aluminum at the coincidence interface joining Ir(111) to bcc Ta(110), most stable site, one solute atom per 0.77 nm², matched at 6:5 surface cells, rotated by 19.5°, Ta strained by 0.8% and -1.3%; r2SCAN meta-GGA (remark: an idealized interface, with no sites tried inside the Ta); shortest Al-Ir distance from the solute 2.64 Å; Bader charge of the Al solute 2.29 e; Voronoi volume of the Al solute 14.2 Å³
Al at the Ir Σ3 (111)[1-10] symmetric tilt GB (fcc), most stable site, one solute atom per 0.77 nm²; r2SCAN meta-GGA; shortest Al-Ir distance from the solute 2.71 Å; Bader charge of the Al solute 2.31 e; Voronoi volume of the Al solute 14.1 Å³